{"formula": "uncovered In0.5Ga0.5As (110) crystal face", "case": "etch step HF(g) → F (on 1 In) + H (on 1 As) (HF splitting its H-F bond, starting over In and As), simulation box with 1.46 nm² in-plane area", "xc": "r²SCAN+rVV10", "remark": "the alloy is an ordered stand-in; charges from the smooth valence density", "Bader charge of the reacting As atom at the transition state [e]": -0.58, "Bader charge of the reacting In atom at the transition state [e]": 0.74, "Bader charge of the reacting F atom at the transition state [e]": -0.75, "Bader charge of the reacting H atom at the transition state [e]": 0.25}
{"formula": "clean (110)-oriented GaAs surface", "case": "reaction Al(CH3)3(g) → Al(CH3)2* + CH3* (dissociative adsorption; Al(CH3)2 goes to the As atom and CH3 to the Ga atom) at two bonded surface atoms (bare Ga and bare As), slab model with a 1.35 nm² lateral cell", "xc": "r²SCAN+rVV10", "Bader charge of the reacting As atom at the transition state [e]": -1.18, "Bader charge of the reacting Ga atom at the transition state [e]": 0.89, "Bader charge of the reacting Al atom at the transition state [e]": 2.30, "Bader charge of the reacting C atom at the transition state [e]": -0.50}